Calculations on Nb₃Sn₂ (R-3m) with DFT-r2SCAN yield a calculated E_gap of 0.0 eV. Measurements on Nb3Sn2 (orthorhombic) find a band gap of 0 eV (a metal, no gap).
With DFT-HSE06, we obtain for Cs16Lu5Al11O32 (P1) a calculated E_gap of 5.2 eV.
Calculations on Y₂Mn₂O₅N (Pmn2₁) with DFT-r2SCAN yield a calculated E_gap of 0.0 eV.
With DFT-HSE06, we obtain for TaTe₂Br₆ (P-1) a calculated E_gap of 1.4 eV.
Calculations on Eu₂SiN₃H (Immm) with DFT-HSE06 yield a calculated E_gap of 1.4 eV.
With rev-vdW-DF2, we obtain for IrTeI (P3m1) a calculated E_gap of 0.5 eV.
With r2SCAN+U, we obtain for La₂MnVO₆ (P2₁/c) a calculated E_gap of 0.8 eV.
With HSEsol, we obtain for Cs₃Si₃P₅ (Pmm2) a calculated E_gap of 0.9 eV.
With r2SCANh, we obtain for palmierite-type Ba₃Nb₂O₈ a calculated E_gap of 6.1 eV.
Calculations on KInBr₃ (P-3) with DFT-HSE06 yield a calculated E_gap of 3.3 eV.
With DFT-r2SCAN, we obtain for EuYIF₄ (P4/nmm) a calculated E_gap of 1.4 eV.
Calculations on CaSnCl₄ (C2/m) with HSE06+D3 yield a calculated E_gap of 3.8 eV.
With DD-r2SCANH with spin-orbit coupling, we obtain for CuHgPS4 (Pc) a calculated E_gap of 2.0 eV.
Calculations on Gd2NiSb4 (P-4m2) with r2SCAN+rVV10 yield a calculated E_gap of 0.0 eV.
With DFT-r2SCAN, we obtain for BaMg3ThN4 (R-3m) a calculated E_gap of 0.7 eV.
Calculations on tetragonal lanthanum iron oxyarsenide with DFT-r2SCAN yield a calculated E_gap of 0.4 eV.
With r2SCAN+rVV10, we obtain for Tl₂HgTe₄ (Fddd) a calculated E_gap of 0.0 eV.
With r2SCAN+rVV10, we obtain for InGaS₂ (I4/mcm) a calculated E_gap of 0.6 eV.
With DFT-PBE, we obtain for SiH (P-3m1) a calculated E_gap of 2.2 eV.
Calculations on LuBr3 (P63/mmc) with DFT-HSE06 yield a calculated E_gap of 4.5 eV.
With evGW0, we obtain for AlSiCN (P3m1) a calculated E_gap of 4.5 eV.
With DFT-HSE06, we obtain for CaBi2Te4 (R-3m) a calculated E_gap of 0.9 eV.
With r2SCAN+rVV10, we obtain for KMn₂SnO₆ (Ama2) a calculated E_gap of 1.1 eV.
Calculations on monoclinic Ga2S3 (Cc) with DD-r2SCANH with spin-orbit coupling yield a calculated E_gap of 3.5 eV. Experimentally, it has a band gap of 3.2 eV.